Simulation summary

4H-SiC (P63mc), interstitial Ni, 4H polytype, charge +2, spin 1, about C3v symmetry, nucleus: Si with 4 C at 1.87 to 1.93 Å, 3.78 Å from the atom with the most spin, mean of 3 alike; DFT-HSE06 (remark: the isotropic part lacks core polarization); ²⁹Si Fermi contact term -5.23 MHz; axial component b of the ²⁹Si hyperfine tensor (A∥ = a + 2b) -1.01 MHz
β-Si3N4 (P63/m), B on Si's site next to C on N's site, charge +1, spin 1/2, on the N site with 3 Si at a mean 1.73 Å, about C1 symmetry, nucleus: Si with 4 N at 1.70 to 1.91 Å, 2.71 Å from the atom with the most spin; DFT-HSE06 (remark: the isotropic part lacks core polarization); ²⁹Si Fermi contact term -20.3 MHz; axial component b of the ²⁹Si hyperfine tensor (A∥ = a + 2b) -2.10 MHz
diamond cubic Si (Fd-3m), interstitial Cr, charge +1, spin 5/2, about Td symmetry, nucleus: Si with 4 Si at 2.35 to 2.36 Å, 5.95 Å from the atom with the most spin, mean of 12 alike; PBEsol on HSE06 geometries (remark: the isotropic part lacks core polarization); ²⁹Si Fermi contact term -1.93 MHz; axial component b of the ²⁹Si hyperfine tensor (A∥ = a + 2b) -0.21 MHz
α-quartz SiO2, N–P defect pair (N(O)–P(Si)), charge -1, spin 1/2, about C1 symmetry, nucleus: Si with 4 O at 1.60 to 1.63 Å, 2.98 Å from the atom with the most spin; PBEsol on HSE06 geometries (remark: this charge is never the stable one; the isotropic part lacks core polarization); ²⁹Si Fermi contact term 10.1 MHz; axial component b of the ²⁹Si hyperfine tensor (A∥ = a + 2b) 0.61 MHz
zircon-type HfSiO4, Hf-site vacancy, charge -3, spin 1/2, about Cs symmetry, nucleus: Si with 4 O at 1.60 to 1.69 Å, 1.69 Å from the atom with the most spin; DD-PBE0 on HSE06 geometries (remark: this charge is never the stable one; the isotropic part lacks core polarization); ²⁹Si Fermi contact term 33.1 MHz; axial component b of the ²⁹Si hyperfine tensor (A∥ = a + 2b) -0.98 MHz
zinc-blende SiGe, Si self-interstitial, an ordered alloy, charge +1, spin 1/2, about C1 symmetry, nucleus: Si with 4 Ge at 2.38 to 2.40 Å, 3.47 Å from the atom with the most spin; DD-PBE0 on HSE06 geometries (remark: this charge is never the stable one; sensitive to the k-mesh; the isotropic part lacks core polarization); ²⁹Si Fermi contact term -17.8 MHz; axial component b of the ²⁹Si hyperfine tensor (A∥ = a + 2b) -0.68 MHz
Si2N2O (Cmc21), O on N's site next to a vacancy of N, charge +1, spin 1/2, about C1 symmetry, nucleus: Si with 1 O at 1.61 Å and 2 N at 1.70 to 1.72 Å, with the most spin; PBEsol on HSE06 geometries (remark: this charge is never the stable one; the isotropic part lacks core polarization); ²⁹Si Fermi contact term -352 MHz; axial component b of the ²⁹Si hyperfine tensor (A∥ = a + 2b) -30.1 MHz
Ga1 In1 O4 Zn1 (No. 10), Si–F defect pair (Si(Ga)–F(i)), Ga and Zn ordered in rows, charge +1, spin 1/2, about C1 symmetry, nucleus: Si with 4 O at 1.64 to 1.68 Å, part of the defect, 4.23 Å from the atom with the most spin; DFT-HSE06 (remark: a lower, rearranged state exists; the isotropic part lacks core polarization); ²⁹Si Fermi contact term 0.30 MHz; axial component b of the ²⁹Si hyperfine tensor (A∥ = a + 2b) -0.15 MHz